crystal, symmetry, case, functional, remark, result
diamond (C), -, "germanium–boron defect pair (Ge_C–B_C), charge 0, spin 1/2, about C3v symmetry, nucleus: C with 4 C at 1.53 to 1.55 Å, 2.29 Å from the atom with the most spin, mean of 3 alike", hybrid DFT (HSE06), -, isotropic ¹³C hyperfine coupling a 25.2 MHz; axial ¹³C hyperfine coupling b (A∥ = a + 2b) 5.75 MHz; net spin on the atom (in its Voronoi cell) 0.042 electrons; net s spin on the atom (in its PAW sphere) 0.004 electrons; net p spin on the atom (in its PAW sphere) 0.027 electrons
m-HfO2, -, "titanium–sulfur defect pair (Ti_Hf–S_O), charge -1, spin 1/2, on the O site with 3 Hf at a mean 2.08 Å, about C1 symmetry, nucleus: Hf with 7 O at 2.04 to 2.25 Å, 3.24 Å from the atom with the most spin", hybrid DFT (HSE06), hardly checked against measurements for such a metal; the isotropic part lacks core polarization, principal ¹⁷⁷Hf hyperfine value (smallest in size) 7.66 MHz; principal ¹⁷⁷Hf hyperfine value (middle in size) 8.37 MHz; principal ¹⁷⁷Hf hyperfine value (largest in size) 8.48 MHz
cubic GaSb, "F-43m, cubic", "Zn_Ga at the Sb core of the 30° Shockley partial dislocation, Burgers vector 1/6⟨112⟩, line along ⟨110⟩, glide plane (111), core structure: glide set, with its core atoms paired along the line, one defect per 17.3 Å of line", DFT (r2SCAN), "this method missed its lab check in Si; includes the potential of a charged line, which depends on the cell", "binding energy to the dislocation (positive if they attract, Fermi level 0.09 eV above the valence band) 0.26 eV; binding energy to the dislocation (positive if they attract, Fermi level 0.36 eV above the valence band) 0.26 eV"
OsAl, Pm-3m, "free-standing 0.42 nm thick (110) film, 2 atomic layers", RPBE on rescaled r2SCAN geometries, this method missed its lab check on elements' work functions, work function 4.56 eV